Simulation summary

Calculations on a regular Si-Si bond with added H near the interface of Si4O5N2 on Si(001) (1.0 Å into the Si from interface 1) with r2SCAN (remark: one site in one model; shallow levels aren't counted; the passivant doesn't stay bonded at the defect; the defect moves or rebonds away from this site) yield a stable charge state at the Si VBM of 1 e and a stable charge state at the Si CBM of 0.00 e.
Calculations on a Si dangling bond (backed by three Si) near the interface of Al-doped HfO2/SiO2 on Si(001) (0.7 Å into the Si from interface 1, the upper (001) face of Si against SiO2) with HISS (remark: one site in one model; shallow levels aren't counted) yield a stable charge state at the Si VBM of 1 e and a stable charge state at the Si CBM of -1 e.